DFT results

We ran ωB97X-D3(BJ) on the gas-phase silylation RhCp(CO)2 + SiH4 → Rh(SiH3)(CO)2 + CpH and found that its d(Rh-C) for the reacting bond of reactant 1 is 2.23 Å, its MBO(Rh–C) for the reacting bond in the first reactant is 1.68, its Hirshfeld atomic charge on rhodium in reactant 1 is 0.21 e, its d(H–Si) of the reacting bond in the second reactant is 1.48 Å and its MBO of the reacting H–Si bond in reactant 2 is 0.96.
When the product complex of the gas-phase silylation Rh(cod)Cp + SiH4 → Rh(SiH3)(cod) + CpH (singlet; cod: 1,5-cyclooctadiene) is calculated with ωB97X-D3(BJ), the r_Rh–C (bond cleaved in the reaction) is 2.14 Å, the Rh-C MBO (bond broken on reaction) is 2.29, the r_H–Si (bond cleaved in the reaction) is 2.57 Å, the H-Si MBO (bond broken on reaction) is 0.00, the Rh–Si distance (bond formed in the reaction) is 2.37 Å and the Rh–Si Mayer BO (bond made in the reaction) is 0.81.
We ran ωB97X-D3(BJ) on the product complex of the gas-phase protolysis RhCp(CO)2 + HI → RhI(CO)2 + CpH (2S+1 = 1) and found that its r_Rh–C (bond cleaved in the reaction) is 2.33 Å, its Rh-C MBO (bond broken on reaction) is 0.73, its r_H–I (bond cleaved in the reaction) is 5.28 Å, its H-I MBO (bond broken on reaction) is 0.00, its Rh–I distance (bond formed in the reaction) is 2.62 Å and its Rh–I Mayer BO (bond made in the reaction) is 0.76.
When the gas-phase protolysis Rh(cod)Cp + HCl → Rh(cod)Cl + CpH (cod: 1,5-cyclooctadiene) is calculated with ωB97X-D3(BJ), the d(Rh-C) for the reacting bond of reactant 1 is 2.22 Å, the MBO(Rh–C) for the reacting bond in the first reactant is 1.81, the Hirshfeld atomic charge on rhodium in reactant 1 is 0.35 e, the d(H–Cl) of the reacting bond in the second reactant is 1.28 Å and the MBO of the reacting H–Cl bond in reactant 2 is 0.99.
When the transition state of the gas-phase ligand exchange Rh(cod)Cp + AlCl3 → Rh(cod)Cl + AlCpCl2 (singlet path, step 1 of 2; cod: 1,5-cyclooctadiene) is calculated with ωB97X-D3(BJ), the r_Rh–C (bond cleaved in the reaction) is 2.18 Å, the Rh-C MBO (bond broken on reaction) is 1.29, the r_Al–Cl (bond cleaved in the reaction) is 2.17 Å, the Al-Cl MBO (bond broken on reaction) is 0.85, the Rh–Cl distance (bond formed in the reaction) is 2.65 Å and the Rh–Cl Mayer BO (bond made in the reaction) is 0.34.
When the product complex of the gas-phase ligand exchange Rh(CH2CHCH2)3 + BH3 → RhH(CH2CHCH2)2 + BH2CH2CHCH2 (singlet) is calculated with ωB97X-D3(BJ), the r_Rh–C (bond cleaved in the reaction) is 3.43 Å, the Rh-C MBO (bond broken on reaction) is 0.00, the r_B–H (bond cleaved in the reaction) is 1.36 Å, the B-H MBO (bond broken on reaction) is 0.60, the Rh–H distance (bond formed in the reaction) is 1.75 Å and the Rh–H Mayer BO (bond made in the reaction) is 0.34.
We ran ωB97X-D3(BJ) on the first-order saddle point along the gas-phase silylation pathway from Rh(CH2CHCH2)(CO)2 + Si2H6 to Rh(SiH3)(CO)2 + SiH3CH2CHCH2 (spin multiplicity 1, reaction step 1/2) and found that its r_Rh–C (bond cleaved in the reaction) is 2.14 Å, its Rh-C MBO (bond broken on reaction) is 1.80, its Si–Si distance (breaking bond) is 2.38 Å, its Mayer bond order of the breaking Si–Si bond is 0.86, its Rh–Si distance (bond formed in the reaction) is 2.82 Å and its Rh–Si Mayer BO (bond made in the reaction) is 0.22.
When gaseous Rh(CO)(PF3)⁺ (singlet, cation of: carbonyl(trifluorophosphine)rhodium) is calculated with ωB97X-D3(BJ), the rhodium–carbon distance is 1.841 Å, the rhodium–phosphorus distance is 2.134 Å and the C-Rh-P bond angle is 86 deg.
We ran ωB97X-D3(BJ) on the gas-phase protolysis Rh(C2H4)2Cp + HCl → Rh(C2H4)2Cl + CpH and found that its d(Rh-C) for the reacting bond of reactant 1 is 2.20 Å, its MBO(Rh–C) for the reacting bond in the first reactant is 1.83, its Hirshfeld atomic charge on rhodium in reactant 1 is 0.37 e, its d(H–Cl) of the reacting bond in the second reactant is 1.28 Å and its MBO of the reacting H–Cl bond in reactant 2 is 0.99.
When the product complex of the gas-phase silylation Rh(C2H4)2Cp + SiH4 → Rh(C2H4)2(SiH3) + CpH (2S+1 = 1) is calculated with ωB97X-D3(BJ), the r_Rh–C (bond cleaved in the reaction) is 2.14 Å, the Rh-C MBO (bond broken on reaction) is 1.25, the r_H–Si (bond cleaved in the reaction) is 4.74 Å, the H-Si MBO (bond broken on reaction) is 0.00, the Rh–Si distance (bond formed in the reaction) is 2.23 Å and the Rh–Si Mayer BO (bond made in the reaction) is 1.07.
When the TS of the protolysis Rh(CH2CHCH2)3(g) + CH3OH(g) → Rh(CH2CHCH2)2(CH3O)(g) + CH3CHCH2(g) (reaction path with 2S+1 = 1) is calculated with ωB97X-D3(BJ), the Rh-C distance (breaking bond) is 2.30 Å, the Mayer bond index of the breaking Rh···C bond is 0.71, the H-O distance (breaking bond) is 1.27 Å, the Mayer bond index of the breaking H···O bond is 0.36, the length of the developing rhodium–oxygen bond is 2.13 Å and the Mayer bond order of the developing rhodium–oxygen bond is 0.41.
We ran ωB97X-D3(BJ) on an intermediate in the mechanism of Rh(SiH3)(CO)2 + SiH3CH2CHCH2 formation from Rh(CH2CHCH2)(CO)2 + Si2H6 by vapor-phase silylation (2S+1 = 1, sole reacting bonds present: Rh–C (reactant side), Rh–Si (product side)) and found that its r_Rh–C (bond cleaved in the reaction) is 2.16 Å, its Rh-C MBO (bond broken on reaction) is 1.61, its Si–Si distance (breaking bond) is 2.93 Å, its Mayer bond order of the breaking Si–Si bond is 0.17, its Rh–Si distance (bond formed in the reaction) is 2.37 Å and its Rh–Si Mayer BO (bond made in the reaction) is 0.78.
When the ligand redistribution Rh(CH2CHCH2)3(g) + Al(CH3)3(g) → Rh(CH2CHCH2)2(CH3)(g) + Al(CH2CHCH2)(CH3)2(g) is calculated with ωB97X-D3(BJ), the Rh-C bond length in the first product (bond formed by the reaction) is 2.03 Å, the Mayer bond order of the new Rh-C bond in the first product is 0.98, the Hirshfeld partial charge on the Rh atom of the first product is 0.36 e, the new Al–C bond length in the second product is 2.00 Å, the second-product Mayer bond order for the newly created Al–C bond is 1.48 and the charge on the aluminum centre in the second product by Hirshfeld partitioning is 0.49 e.
When the gas-phase protolysis Rh(CH2CHCH2)3 + HCOOH → Rh(CH2CHCH2)2(HCOO) + CH3CHCH2 is calculated with ωB97X-D3(BJ), the d(Rh-C) for the reacting bond of reactant 1 is 2.13 Å, the MBO(Rh–C) for the reacting bond in the first reactant is 1.77, the Hirshfeld atomic charge on rhodium in reactant 1 is 0.39 e, the d(H–O) of the reacting bond in the second reactant is 0.97 Å and the MBO of the reacting H–O bond in reactant 2 is 0.95.
We ran ωB97X-D3(BJ) on the gas-phase ligand exchange RhCl(CO)2 + Al(C2H5)3 → Rh(C2H5)(CO)2 + Al(C2H5)2Cl and found that its Rh-C bond length in the first product (bond formed by the reaction) is 2.05 Å, its Mayer bond order of the new Rh-C bond in the first product is 0.75, its Hirshfeld partial charge on the Rh atom of the first product is 0.14 e, its new Al–Cl bond length in the second product is 2.11 Å, its second-product Mayer bond order for the newly created Al–Cl bond is 1.14 and its charge on the aluminum centre in the second product by Hirshfeld partitioning is 0.56 e.
We ran ωB97X-D3(BJ) on an intermediate in the gas-phase ligand-exchange reaction Rh(CH2CHCH2)3 + BH3 → RhH(CH2CHCH2)2 + BH2CH2CHCH2 (2S+1 = 1, both reactant-side and product-side bonds present) and found that its r_Rh–C (bond cleaved in the reaction) is 2.30 Å, its Rh-C MBO (bond broken on reaction) is 0.91, its r_B–H (bond cleaved in the reaction) is 1.33 Å, its B-H MBO (bond broken on reaction) is 0.51, its Rh–H distance (bond formed in the reaction) is 1.69 Å and its Rh–H Mayer BO (bond made in the reaction) is 0.41.
When the TS of the protolysis Rh(CH2CHCH2)3(g) + HCOOH(g) → Rh(CH2CHCH2)2(HCOO)(g) + CH3CHCH2(g) (reaction path with 2S+1 = 1) is calculated with ωB97X-D3(BJ), the Rh-C distance (breaking bond) is 2.35 Å, the Mayer bond index of the breaking Rh···C bond is 0.48, the H-O distance (breaking bond) is 1.22 Å, the Mayer bond index of the breaking H···O bond is 0.47, the length of the developing rhodium–oxygen bond is 2.20 Å and the Mayer bond order of the developing rhodium–oxygen bond is 0.36.
We ran ωB97X-D3(BJ) on gaseous RhMeCl2 (name: dichloro(methyl)rhodium) (remark: a ground state's spin is unsure) and found that its rhodium–carbon distance is 2.007 Å, its distance from central Rh to ligand Cl is 2.209 Å, its C-Rh-Cl bond angle (min.) is 95 deg, its largest C–Rh–Cl bond angle is 98 deg and its Cl–Rh–Cl angle is 167 deg.
When gaseous RhMe2 (name: dimethylrhodium) is calculated with ωB97X-D3(BJ), the distance from central Rh to ligand C is 1.986 Å and the C–Rh–C angle is 99 deg.
When gaseous Rh(CO) (name: carbonylrhodium) is calculated with ωB97X-D3(BJ), the rhodium–carbon distance is 1.833 Å.
When gaseous Rh(CO)3⁻ (singlet, anion of: tricarbonylrhodium) is calculated with ωB97X-D3(BJ), the distance from central Rh to ligand C is 1.893 Å and the C–Rh–C angle is 120 deg.
We ran ωB97X-D3(BJ) on gaseous RhMe2⁻ (singlet, anion of: dimethylrhodium) and found that its distance from central Rh to ligand C is 1.980 Å and its C–Rh–C angle is 107 deg.
When the transition state of the gas-phase ligand exchange Rh(MeCp)(chd) + AlH3 → RhH(chd) + AlH2(MeCp) (singlet path, step 1 of 2; chd: 1,3-cyclohexadiene) is calculated with ωB97X-D3(BJ), the r_Rh–C (bond cleaved in the reaction) is 2.18 Å, the Rh-C MBO (bond broken on reaction) is 1.32, the r_Al–H (bond cleaved in the reaction) is 1.60 Å, the Al-H MBO (bond broken on reaction) is 0.79, the Rh–H distance (bond formed in the reaction) is 2.29 Å and the Rh–H Mayer BO (bond made in the reaction) is 0.15.
When gaseous Rh(CO)2⁻ (singlet, anion of: dicarbonylrhodium) is calculated with ωB97X-D3(BJ), the distance from central Rh to ligand C is 1.831 Å and the C–Rh–C angle is 124 deg.
When gaseous Rh(CO)(N2)⁻ (singlet, anion of: carbonyl(dinitrogen)rhodium) is calculated with ωB97X-D3(BJ), the rhodium–carbon distance is 1.809 Å, the distance from central Rh to ligand N is 1.919 Å and the C-Rh-N bond angle is 143 deg.
We ran ωB97X-D3(BJ) on the ligand redistribution Rh(CH2CHCH2)3(g) + AlI3(g) → Rh(CH2CHCH2)2I(g) + Al(CH2CHCH2)I2(g) and found that its d(Rh-C) for the reacting bond of reactant 1 is 2.13 Å, its MBO(Rh–C) for the reacting bond in the first reactant is 1.77, its Hirshfeld atomic charge on rhodium in reactant 1 is 0.39 e, its d(Al–I) of the reacting bond in the second reactant is 2.43 Å, its MBO of the reacting Al–I bond in reactant 2 is 1.29 and its Hirshfeld charge at the Al center of the second reactant is 0.35 e.
When the transition state of the gas-phase silylation Rh(C2H4)2Cp + SiH4 → Rh(C2H4)2(SiH3) + CpH (spin multiplicity 1, reaction step 2/2) is calculated with ωB97X-D3(BJ), the r_Rh–C (bond cleaved in the reaction) is 2.27 Å, the Rh-C MBO (bond broken on reaction) is 0.80, the r_H–Si (bond cleaved in the reaction) is 2.84 Å, the H-Si MBO (bond broken on reaction) is 0.00, the Rh–Si distance (bond formed in the reaction) is 2.24 Å and the Rh–Si Mayer BO (bond made in the reaction) is 1.07.
We ran ωB97X-D3(BJ) on an intermediate in the gas-phase ligand-exchange reaction Rh(CH2CHCH2)3 + AlH3 → RhH(CH2CHCH2)2 + AlH2(CH2CHCH2) (2S+1 = 1, both reactant-side and product-side bonds present) and found that its r_Rh–C (bond cleaved in the reaction) is 2.34 Å, its Rh-C MBO (bond broken on reaction) is 0.72, its r_Al–H (bond cleaved in the reaction) is 1.75 Å, its Al-H MBO (bond broken on reaction) is 0.40, its Rh–H distance (bond formed in the reaction) is 1.65 Å and its Rh–H Mayer BO (bond made in the reaction) is 0.52.
We ran ωB97X-D3(BJ) on the encounter complex for gas-phase conversion of Rh(CH2CHCH2)(CO)2 and Zn(C2H5)2 into Rh(C2H5)(CO)2 and Zn(CH2CHCH2)(C2H5) by ligand exchange (2S+1 = 1) and found that its r_Rh–C (bond cleaved in the reaction) is 2.17 Å, its Rh-C MBO (bond broken on reaction) is 1.60, its r_Zn–C (bond cleaved in the reaction) is 1.97 Å, its Zn-C MBO (bond broken on reaction) is 0.97, its Rh–C distance (bond formed in the reaction) is 3.68 Å and its Rh–C Mayer BO (bond made in the reaction) is 0.00.
We ran ωB97X-D3(BJ) on the transition state of the gas-phase protolysis Rh(CH2CHCHCH2)Cp + HCOOH → Rh(CH2CHCHCH2)(HCOO) + CpH (reaction path with 2S+1 = 1) and found that its Rh-C distance (breaking bond) is 2.31 Å, its Mayer bond index of the breaking Rh···C bond is 0.82, its H-O distance (breaking bond) is 1.25 Å, its Mayer bond index of the breaking H···O bond is 0.43, its length of the developing rhodium–oxygen bond is 2.13 Å and its Mayer bond order of the developing rhodium–oxygen bond is 0.33.
We ran ωB97X-D3(BJ) on an intermediate of the gas-phase ligand exchange Rh(cod)Cp + Al(CH3)3 → Rh(CH3)(cod) + Al(CH3)2Cp (singlet, with both the old and the new bonds; cod: 1,5-cyclooctadiene) and found that its r_Rh–C (bond cleaved in the reaction) is 2.30 Å, its Rh-C MBO (bond broken on reaction) is 0.72, its r_Al–C (bond cleaved in the reaction) is 2.13 Å, its Al-C MBO (bond broken on reaction) is 0.54, its Rh–C distance (bond formed in the reaction) is 2.19 Å and its Rh–C Mayer BO (bond made in the reaction) is 0.59.
When an intermediate of the gas-phase ligand exchange Rh(CH2CHCHCH2)Cp + Al(CH3)3 → Rh(CH2CHCHCH2)(CH3) + Al(CH3)2Cp (2S+1 = 1, both reactant-side and product-side bonds present) is calculated with ωB97X-D3(BJ), the r_Rh–C (bond cleaved in the reaction) is 2.34 Å, the Rh-C MBO (bond broken on reaction) is 0.83, the r_Al–C (bond cleaved in the reaction) is 2.21 Å, the Al-C MBO (bond broken on reaction) is 0.41, the Rh–C distance (bond formed in the reaction) is 2.15 Å and the Rh–C Mayer BO (bond made in the reaction) is 0.71.